DFT results

Si0.5Ge0.5(100)-(2×1), with one Cl on each dimer atom, etch step (*Ge)(*Si)SiCl2 + HCl(g) → (*Ge)SiCl3 + *SiH (HCl breaking the Si-Si back bond; once the site has reacted with 1 HCl), 1.22 nm² cell by HSE06-D3(BJ)//r2SCAN+rVV10 with a ωB97M-V cluster correction (remark: not checked against measurements; includes the strain of a crowded layer; one random arrangement of the alloy) → adsorption energy before reaction (negative if bound) -0.17 eV
hydroxylated (-111) surface of monoclinic HfO2, bearing 2.3 terminal and 2.3 bridging OH groups per square nanometre, reaction O-H* + Fe(iPr-amd)2 → O-Fe(iPr-amd)* + HiPr-amd (first ligand exchange; iPr-amd = N,N'-diisopropylacetamidinato), cell cross-section 1.31 nm² parallel to the surface by ωB97M-V//r2SCAN+rVV10 (remark: not checked against measurements) → adsorption energy before reaction (negative if bound) -2.27 eV, reaction energy (from the separated reactants to the separated products) -1.01 eV, reaction energy (from the separated reactants to the separated products, at the best site found) -1.49 eV, reaction energy (from the separated reactants to the adsorbed products, before desorption) -2.59 eV, desorption energy of the gaseous product 1.58 eV
(2×1)-reconstructed Ge(100) surface with each dimer atom capped by a single H, etch step (*Ge)2(*GeH)GeBr + HCl(g) → (*Ge)2GeBrCl + *GeH2 (HCl breaking the Ge-Ge dimer bond), computational cell spanning 1.28 nm² in the surface plane by rev-vdW-DF2//r2SCAN+rVV10 (remark: not checked against measurements) → adsorption energy before reaction (negative if bound) -0.27 eV, reaction energy (from the separated reactants to the product) 0.08 eV, reaction energy (from the separated reactants to the product, at the best site found) -0.33 eV
H/InN(0001), with the reaction site excluded from the H coverage, reaction H2(g) + Cl* → H* + HCl(g) (exchange with a surface group; the molecule's H atom bonds to the surface group's Cl atom, and the rest of the molecule stays on the surface) at a surface In atom, 0.75 ML H coverage, H on an adjacent In, 1.30 nm² surface cell by ωB97M-V//r2SCAN+rVV10 (remark: not checked against measurements) → adsorption energy before reaction (negative if bound) -0.23 eV, reaction energy (from the separated reactants to the separated products) 1.33 eV